| formula | symmetry | system | method | E_surf [J/m2] |
|---|---|---|---|---|
| Ni5Ta | #65 | (151)-oriented surface, treated as non-magnetic | r2SCAN meta-GGA | 2.55 |
| AuGeSc | #186 | (10-13)-oriented surface | r²SCAN+rVV10 | 1.53 |
| AgGe2Sc2 | #127 | (201)-oriented surface | r2SCAN meta-GGA | 1.10 |
| Ga2O5Sr2 | #61 | (101)-oriented surface | r2SCAN meta-GGA | 1.12 |
| dimorphite (As4S3) | Pnma | (211) surface | r²SCAN+rVV10 | 0.17 |
| Rh3Ir | Pm-3m | (110) surface | r2SCAN meta-GGA | 2.78 |
| Ca7GeO48Ru16 | #8 | (001)-oriented surface | DFT (PBEsol) | 0.56 |
| In3Zr | #139 | (001)-oriented surface | r2SCAN meta-GGA | 0.91 |